Computed values

compound & space group & system & method & remark & reduction of the lattice thermal conductivity at 300 K [%] & added thermal resistivity at 300 K [m K/kW] \\
\hline
ZnInGaO4 & R3m & Al on Zn's site, ordered model, charge +1, no free-carrier scattering, 1e20 defects/cm³, averaged over directions & r²SCAN + T-matrix and Boltzmann transport & this method missed its lab check on dopants that give free carriers; the defect's scattering is probably a little low; the real, disordered material conducts heat much less well; probably a little high, from the phonon mesh & 9.1 & 4.0 \\
4H-silicon carbide & - & boron at an interstitial site, 4H phase, 1 × 10^20 cm^-3 of defects with charge +1, ignoring scattering by free carriers, mean over crystal directions & PBEsol (partly with r²SCAN force constants) + T-matrix and Boltzmann transport & the same calculation in r2SCAN missed its lab check on dopants that give free carriers; the defect's scattering is probably a little low; from a small supercell, whose images affect the defect strongly & 37 & 1.4 \\
α-alumina & - & phosphorus at an interstitial site, q = +3, defect density 1×10²⁰ cm⁻³, without phonon-carrier scattering, orientational average & r²SCAN + T-matrix and Boltzmann transport & this method missed its lab check on dopants that give free carriers; the defect's scattering is probably a little low & 31 & 11 \\
wurtzite AlN & P63mc & Au on Al's site, charge +1, 3 unpaired electrons, no free-carrier scattering, 1e20 defects/cm³, averaged over directions & PBEsol (partly with r²SCAN force constants) + T-matrix and Boltzmann transport & the same calculation in r2SCAN missed its lab check on dopants that give free carriers; the defect's scattering is probably a little low; leaves out scattering by the defect's spin or reorientation; from a small supercell, whose images affect the defect strongly & 66 & 6.1 \\
diamond cubic silicon & Fd$\bar{3}$m & substitutional iron dopant, charge state -1, 1 unpaired electron, free-carrier scattering neglected, defect concentration 1 × 10²⁰ cm⁻³ & r²SCAN + T-matrix and Boltzmann transport & this method missed its lab check on dopants that give free carriers; leaves out scattering by the defect's spin or reorientation; rough, as its electronic state depends on the k-points & 75 & 18 \\
diamond (carbon) & - & substitutional cerium dopant, neutral, defect concentration 1 × 10²⁰ cm⁻³ & PBEsol (partly with r²SCAN force constants) + T-matrix and Boltzmann transport & the same calculation in r2SCAN missed its lab check; from a small supercell, whose images affect the defect strongly & 84 & 2.2 \\
ZB indium phosphide & - & copper atom occupying an indium lattice site, q = -2, n$_{def}$ = 1 × 10²⁰ cm⁻³, no scattering by free carriers & HSE06 (partly with r²SCAN force constants) + T-matrix and Boltzmann transport & the same calculation in r2SCAN missed its lab check on dopants that give free carriers; the defect's scattering is probably a little low; the change in the bonds probably reaches beyond the atoms calculated & 37 & 8.2 \\
β-Ga2O3 & C2/m & S on O's site, threefold (two octahedral Ga neighbors) O site, neutral, 1e20 defects/cm³, averaged over directions & PBEsol (partly with r²SCAN force constants) + T-matrix and Boltzmann transport & the same calculation in r2SCAN missed its lab check; probably a little high, from the phonon mesh & 6.8 & 4.3 \\